Simulation summary

With binary-encounter-Bethe (BEB) theory on G0W0 levels//ωB97X-D3(BJ), we obtain for gaseous TiO(OH)2 (name: dihydroxooxotitanium) (remark: not checked against measurements) a total electron-impact ionization cross section at 12 eV of 0.0245 Å², a total electron-impact ionization cross section at 15 eV of 1.06 Å², a total electron-impact ionization cross section at 20 eV of 2.96 Å², a total electron-impact ionization cross section at 30 eV of 5.66 Å², a total electron-impact ionization cross section at 50 eV of 8.23 Å² and a total electron-impact ionization cross section at 70 eV of 9.14 Å².
Calculations on the reaction MoBr4(g) + 3 SiH4(g) → MoSi2(s) + SiBr4(g) + 6 H2(g) with ωB97M-V with measured sublimation enthalpies and rev-vdW-DF2's formation energy of the solid (remark: this method missed its lab check) yield a reaction enthalpy at 298 K of -4.99 eV.
With PBEsol, we obtain for the band of the Ge-H stretch of GeH bonded to three Si (one mode per cell) at the reacting site before the step O-H* + SiMe3(NMe2) → O-SiMe3* + HNMe2 on Si0.5Ge0.5(100), with OH on each dimer's Si and H on its Ge, on alternate sides of the row (in-plane cell area of 1.2 nm²) (remark: one random arrangement of the alloy) a harmonic wavenumber of 1985 cm-1.
With harmonic transition-state theory on rev-vdW-DF2, we obtain for the surface reaction NH3(ad) → NH2(ad) + H(ad) on ethylbenzene-modified Ru(10-15) (1.8 molecules nm⁻²) (1.69 nm² cell, PhEt: ethylbenzene) (remark: this method missed its lab check on clean surfaces' barriers) a log10 of the forward rate constant in s⁻¹ (200 °C) of 4.4, a log10 of the forward rate constant in s⁻¹ (300 °C) of 5.9, a log10 of the forward rate constant in s⁻¹ (400 °C) of 7.0 and a log10 of the backward rate constant in s⁻¹ (300 °C, per site at unit coverages) of -1.3.
With r2SCAN, we obtain for TaSi2 (P6_222, No. 180) (C40-type, [0001] tensile loading, transverse and shear stresses relaxed) (remark: past the first instability in r2SCAN) a stiffness of the softest long-wavelength acoustic wave (at 17.5% tensile strain) of 32.9 GPa.
Calculations on 2H-MoS2 (P63/mmc) with a substitutional P_S density of 5.8×10²⁰ cm⁻³ (1.56% of the S sublattice) (bulk layered structure, periodically repeated neutral impurities, r2SCAN+rVV10 lattice of the pure host, spin-orbit coupling not included) with HSE06 on r²SCAN+rVV10 geometries (remark: not checked against measurements) yield a Fermi level below the valence band edge (undoped host with as many holes in rigid bands) of 0.343 eV and a density of states at the Fermi level (undoped host with as many holes in rigid bands) of 2.7e+21 per eV per cm³.
With HSE06 ΔSCF on r²SCAN+rVV10 geometries, we obtain for an S atom (bonded to H and C, and to Hf of the surface; accepting an H bond from O) of intact adsorbed EtSH on monoclinic HfO2(001) hydroxylated to 7.6 bridged OH groups/nm² (at a coverage of 0.95/nm²) (remark: its lab check passed, but had no case like this) a core-level S 2p3/2 binding energy (from the vacuum level of the adsorbate-free surface, calibrated to one measured line) of 169.06 eV.
With PW6B95-D3(BJ)//ωB97X-D3(BJ), we obtain for the gas-phase protolysis MoO2Cl2 + PH3 → MoO2(PH2)Cl + HCl (remark: the same calculation in ωB97M-V missed its lab check on transition metals' reaction enthalpies) a reaction enthalpy at 298 K of 77.3 kJ/mol.
Calculations on a Ga atom (bonded to 4 O at 1.83 to 1.92 Å) (the higher in coupling of 2 such) in amorphous oxide of Ga and Zn in the atomic ratio 1:1 (pristine structure from quench run 5) with r2SCAN (remark: such values missed their lab check; a learned potential made the glass) yield a quadrupole coupling C_Q of ⁷¹Ga of 24.0 MHz and a field-gradient asymmetry η of 0.37.
With binary-encounter-Bethe (BEB) theory on G0W0 levels//ωB97X-D3(BJ), we obtain for gaseous Hf(OMe)4(PH3) (name: tetramethoxo(phosphine)hafnium) (remark: not checked against measurements) a peak total electron-impact ionization cross section of 29.7 Å² and an electron energy at the peak of the ionization cross section of 77 eV.
With PBEsol, we obtain for the band of the Hf-O stretch of O bonded to Hf and Si (mixed with the Si-O stretch of O bonded to Hf and Si; one mode per cell) at the reacting site after the step Hf-O-H* + SiH3(NiPr2) → Hf-O-SiH3* + HNiPr2 (earlier: HfCl4 binds at O-H and loses Cl as HCl, then H2O replaces the grafted group's Cl with OH, releasing HCl (three times)) on (101)-oriented alpha-cristobalite SiO2 with 4.9 Q3 Si-OH surface sites per nm² (in-plane cell area of 1.6 nm²) (remark: not checked against measurements; the product may have lower forms; less sure, as it couples to atoms that were held; rough, from few k-points) an infrared intensity (per cell, summed over both in-plane directions) of 13 km/mol.
Calculations on CHCCH/RuAl(110) with mixed Al/Ru termination with optB88-vdW//rev-vdW-DF2 (remark: the same calculation in rev-vdW-DF2 missed its lab check) yield a formation energy (against CH4(g) and H2(g)) of 3.70 eV.
With PBEsol on HSE06 geometries, we obtain for As substituting for Ge complexed with the H interstitial in rutile GeO2 (charge +1, spin 1/2, about C1 symmetry, nucleus: As with 6 O at 1.80 to 2.21 Å, part of the defect and with the most spin) (remark: this charge is never the stable one; the isotropic part lacks core polarization; in a test radical the isotropic part was over 25% off the all-electron value) an isotropic ⁷⁵As hyperfine coupling a of 6245 MHz and an axial ⁷⁵As hyperfine coupling b (A∥ = a + 2b) of 23.1 MHz.
With r²SCAN ΔSCF, we obtain for Al substituting for In complexed with Zn substituting for In in bixbyite In2O3 (charge -1, on the In site with 6 O at 2.18 Å and the In site with 6 O at 2.13 to 2.23 Å, atom: Al with 6 O at 1.92 to 2.03 Å, part of the defect) (remark: such values missed their lab check, which had only other elements) a core-level Al 2p binding-energy shift (relative to Al on In's site at charge 0) of -0.51 eV, an initial-state part of the Al 2p shift (relative to Al on In's site at charge 0) of -0.51 eV and a final-state (screening) part of the Al 2p shift (relative to Al on In's site at charge 0) of 0.00 eV.
With r²SCAN+rVV10, we obtain for the reaction Se-Se + HCl → Se-Cl + H-Se of one molecule with one Se-Se bond in vitreous As2Se3 (at one 2.35 Å bond picked as typical, with the attacked Se bonded to 1 Se and 1 As, and the leaving Se to 1 Se and 1 As at an angle of 103° to the bond, in the product) (remark: a learned potential made the glass) a Bader charge of the attacked Se of 0.14 e, a Bader charge of the leaving Se of -0.09 e, a Bader charge of the molecule's Cl of -0.36 e and a Bader charge of the transferred H of -0.04 e.
Calculations on gas-phase ligand exchange between TaH(CH3O)4 and BH3 to form TaH2(CH3O)3 and BH2OCH3 with r²SCAN-D4//ωB97X-D3(BJ) (remark: not checked against measurements) yield a reaction enthalpy at 298 K of -4.5 kJ/mol.
Calculations on plasma-free ALD of Ir on Ir(211) from IrCp(butadiene) with sequential O3 and H2 pulses (doses: 10 Pa for 2 s then 100 Pa for 10 s then 100 Pa for 10 s, with 5 s purges) with a mean-field microkinetic model on rev-vdW-DF2 (worse than guessing on published processes) (remark: this model missed its lab check; every site acts as a step edge in the model; the precursor already loosens a ligand as it lands; the model has no sink for the precursor's carbon, so any that stays limits growth; by-products leave only because the model's crowding weakens their binding; self-limited growth) yield a net Ir growth per cycle (300 °C) of 14 atoms/nm².
Calculations on tin-doped Ga2O3 in the α (R-3c) phase (Sn on 6.25% of Ga sites, 2.6×10²¹ Sn atoms per cm³) (periodic dopants in the neutral charge state, lattice vectors of the r2SCAN-relaxed undoped host, spin-orbit effects omitted) with LAK on r²SCAN geometries (remark: the same calculation in HSE06 missed its lab check) yield a computed change in the band gap on doping (between the host-like band edges) of -0.116 eV.
Calculations on a surface Pd atom (bonded to H and 9 Pd; level with the adsorbate-free surface's top heavy atom; one of 5 alike) beside reacted SiH2Cl2 (split into Cl2Si (on Pd) and 2 × H (on Pd)) on bare Pd(111) (coverage 0.95 per nm²) with PBEsol ΔSCF on r²SCAN+rVV10 geometries (remark: its lab check passed, but had no case like this; other products may be lower) yield a core-level Pd 3d5/2 binding energy (from the Fermi level, calibrated to one measured line) of 335.03 eV and a core-level Pd 3d5/2 binding-energy shift (relative to the substrate's own line) of -0.06 eV.
Calculations on Y substituting for La in hexagonal La2O3 (charge +1, spin 1/2, about C1 symmetry, nucleus: La with 7 O at 2.33 to 2.80 Å, 2.8 Å from the atom with the most spin) with r²SCAN on HSE06 geometries (remark: the isotropic part lacks core polarization) yield an isotropic ¹³⁹La hyperfine coupling a of -14.4 MHz and an axial ¹³⁹La hyperfine coupling b (A∥ = a + 2b) of -1.05 MHz.
With rev-vdW-DF2//r²SCAN+rVV10, we obtain for the ligand transfer F* + SiCl2(CH3)2 → Cl* + SiFCl(CH3)2, which hands Cl to a top Pb atom (originally bonded to 7 F) on (111) face of β-PbF2 (surface area of 1.35 nm² per cell) (remark: not checked against measurements; may include a rearrangement of the surface) a reaction energy (from the most strongly bound state found to the separated products) of 0.60 eV.
With ωB97M-V/SMD//B3LYP-D4 with no outer waters, we obtain for the aqueous conversion of [Ta(C6H6NO6)(OH)2(H2O)] (pentagonal bipyramidal, singlet, ligand bound by 1 amine N and 3 carboxyl O) to [Ta(C6H6NO6)(OH)2] (octahedral, singlet, ligand bound by 1 amine N and 3 carboxyl O) (balanced by liquid water; ligand, in any protonation state: nitrilotriacetate) (remark: not checked against measurements) a standard Gibbs energy change at 25 °C of 13.2 kJ/mol.
Calculations on an As-for-Si substitution at the (Si2O)≡Si• dangling-bond site near HfO2 on Si(001) (0.5 Å deep in Si, interface 1, top HfO2/Si(001) interface) with HSE06 (remark: one site in one model; this method missed its lab check) yield a transition level above valence band of Si (0/-2) of 0.95 eV.
Calculations on Bi substituting for Zn in ZnSe with HSE06 (remark: a further charge may be stable) yield a highest stable charge of 1 e and a lowest stable charge of 0.00 e.